{"compound": "amorphous Si3N4 film surface with NH2 and NH site densities of 4.3 and 4.3 nm⁻², respectively", "system": "reaction N-H* + Hf(OiPr)4 → N-Hf(OiPr)3* + iPrOH (Hf(OiPr)4 = tetraisopropoxohafnium), 2.33 nm² periodic slab model", "method": "r²SCAN+rVV10", "remark": "one patch of a glass that a learned potential made; the slab has a lower form", "q_B(reacting N, TS) from Bader charge analysis [e]": -1.76, "q_B(reacting H, TS) from Bader charge analysis [e]": 0.56, "q_B(reacting Hf, TS) from Bader charge analysis [e]": 2.67, "q_B(reacting O, TS) from Bader charge analysis [e]": -1.23}